Simulation summary

monoclinic HfO2, Sc–Cu defect pair (Sc_Hf–Cu_i), total magnetic moment 1 μB for q = +1 and 0 μB for q = 0
functional: DD-r2SCAN
remark: the host also self-traps holes; such values missed their lab check
vertical emission energy for radiative capture of a hole by the defect in charge state 0: 1.71 eV
E_opt (vertical), hole photoionization to the valence band from charge +1: 4.87 eV

In vacancy close to the interface between HfO2 and the In-terminated InAs(001) surface, InAs side of interface 2 between the lower cation-terminated InAs(001) surface and HfO2, depth 0.2 Å, site bonded to 2 As and 3 O
functional: HSE06
remark: one site in one model; includes a wider rearrangement of the stack; the carrier is trapped on other atoms nearby; the defect moves or rebonds away from this site; not converged with the cell's size; this method missed its lab check
effective correlation energy U for defect charge q = 0: -1.57 eV
effective correlation energy U for defect charge q = -1: 0.87 eV

clean CoSi2(111) surface with Si–Co–Si trilayer termination, I atom (in I2Si; bonded to Si) of reacted SiI4 (split into I2Si (on Co and Si) and 2 × I (on Co and Si)), adsorbate coverage of 0.91 per nm²
functional: r2SCAN on r2SCAN+rVV10 geometries
remark: other products may be lower
Bader charge on I in the ground state: -0.49 e
Bader charge on I in the core-hole state, including the charge of the hole: 0.01 e
gain in QTAIM electron population of the adsorbate due to the core hole (exaggerates the charge transfer): 0.84

the reaction Rh(CH2CHCHCH2)(Cp)* → Rh(Cp)* + CH2CHCHCH2* on Rh(211) precovered with 7.3 CO per nm², 1.78 nm² cell
functional: harmonic transition-state theory on optB88-vdW//rev-vdW-DF2
remark: the same calculation in rev-vdW-DF2 missed its lab check on clean surfaces' barriers; the saddle has no imaginary mode on a rigid slab; a lower path may have been missed; may be too fast, as any rise to the separated fragments isn't counted
log10 k_fwd (s⁻¹) at 200 °C: 10.4
log10 k_fwd (s⁻¹) at 300 °C: 10.7
log10 k_fwd (s⁻¹) at 400 °C: 10.9
log10(sr) at 300 °C, with sr the reactive sticking coefficient without blocking by the layer: 0.0

Zr diffusion along the Cu(111)/Ta-terminated WC-type TaN(0001) coincidence interface, coincidence-site match of 4:3 surface cells, θ = 30°, TaN strain -0.6%, -0.6%
functional: PBEsol
remark: the same calculation in r2SCAN missed its lab check; an idealized interface
segregation energy relative to the most stable site in bulk Cu (negative = favourable): -0.19 eV

the aqueous cleavage of the Si-H bond of Si(SiH3)(SnH3)(OH)-H (a cluster model of SiGeSn) by HF2⁻, 3 further explicit waters, etchant at 1 mol/L, associative path
functional: ωB97M-V/SMD//B3LYP-D4
remark: this method missed its lab check
ΔE_elec of the reactant complex vs. separated reactants: -44.1 kJ/mol
Eel(TS1, Si-F formation) − Eel(separated reactants): -10.4 kJ/mol
ΔEel(separated reactants → intermediate adduct): -40.7 kJ/mol
electronic energy of the second transition state (Si–H bond breaking with hydrogen transfer) with respect to the isolated reactants: -2.6 kJ/mol
ΔEel(separated reactants → product complex): -100.8 kJ/mol

amorphous mixed oxide of indium, gallium and zinc in the atomic proportions 2:3:1, Ga atom (bonded to 5 O; 3.81 Å from the defect) at interstitial H (charge -1; as a hydroxyl; nearest metals In at 2.6 Å, Ga at 2.8 Å, In at 2.9 Å, Ga at 3.0 Å and In at 3.1 Å)
functional: HSE06 on r2SCAN geometries
remark: such values missed their lab check; a learned potential made the glass; metals trap two of the electrons, and in HSE06 such forms are almost never as stable as charge +1; includes a lasting rearrangement of the glass
⁷¹Ga quadrupole coupling constant (C_Q): 10.0 MHz

amorphous MoN with one Mo atom replaced by Au, mean value over the sites sampled
functional: r2SCAN
remark: not checked against measurements; a learned potential made the glass
substitutional formation energy referenced to bulk Au and bulk Mo: 3.16 eV

anatase TiO2 (I41/amd) with Hf on 6.25% of the Ti sites (1.8×10²¹ cm⁻³), periodic array of neutral dopants, at the undoped r2SCAN lattice, no spin-orbit coupling
functional: TASK on r2SCAN geometries
remark: not checked against measurements
no. of free carriers per dopant (host conduction or valence band): 0.00

glassy MgSiO3, one Ar atom, at one cell's bottleneck, in a ring of 2 Mg, 4 Si and 6 O atoms, centred 1.75 Å from the nearest atom of the undisturbed glass, closest contact Ar to O 2.41 Å
functional: r2SCAN+rVV10
remark: not checked against measurements; a learned potential made the glass
ETS − E_gas for permeation (TS: highest point of the easiest path through the glass, gas: free-gas reference state): 3.40 eV
diffusion activation energy ED (maximum along the most favourable pathway through the glass, measured from the most stable site): 2.71 eV
ZPE correction to the permeation barrier: 0.03 eV

P substituting for Si at the coincidence interface of C54 TiSi2(001) with two sheets of graphene, substituting on the most open Si site, one solute atom per 0.59 nm², matched at 1:4 surface cells, rotated by 0.1°, graphene strained by -2.8% and -3.4%, with a the shortest axis and c the longest
functional: r2SCAN+rVV10
remark: not checked against measurements; an idealized interface, with no sites tried inside the graphene
energy of the segregated solute minus that of the solute on a substitutional site in bulk TiSi2: -0.68 eV

AlNi (No. 221), random distribution of Pt on the Ni sublattice, 12% of Ni sites, equivalent to 6.1 per 100 total lattice sites
functional: PBEsol
typical dNN(Pt–Pt): 3.68 Å
typical nearest-neighbor distance from Pt to Ni: 2.85 Å
typical nearest-neighbor distance from Pt to Al: 2.54 Å
typical dNN(Ni–Ni): 2.85 Å
typical nearest-neighbor distance from Ni to Al: 2.46 Å
typical dNN(Al–Al): 2.81 Å